We ran hybrid DFT (HSE06) on Ge3Si5 (P3m1, No. 156) and found that its computed band gap is 0.97 eV.

We ran BLYP on TiSnPb2O6 (Pmm2, No. 25) (remark: doubtful: it includes the strain energy of another functional's geometry) and found that its formation energy is -1.86 eV per atom.

We ran DFT-PBEsol on a nanosheet of Ge2SSe (biaxial in-plane strain ε = +1%) (remark: doubtful) and found that its electron effective mass is 0.20 electron masses.

We ran DFT-PBEsol on NbHfC2 (P4/mmm, No. 123) (+4.5% equibiaxial strain in (001), other strain components zero) and found that its lowest optical phonon at the zone centre (negative if imaginary) is 157.2 cm⁻¹.

When Cu3Ge (Pm-3m) is calculated with DFT-PBE, the lattice constant a is 3.726 Å, the density is 8.449 g/cm³ and the mean distance to the nearest neighbour is 2.635 Å.

We ran rVV10 on ZnPb2F6 (I4/mmm, No. 139) (2.5 GPa) and found that its computed smallest direct gap is 4.125 eV.

We ran DFT-PBEsol on a nanosheet of BiAgCl4 (+2% uniaxial strain along the shortest lattice vector) (remark: doubtful) and found that its hole mass (harmonic mean over directions) is 1.340 m_e.

When GaScO3 (R3c, No. 161) is calculated with DFT-PBE, the formation energy is -2.64 eV per atom.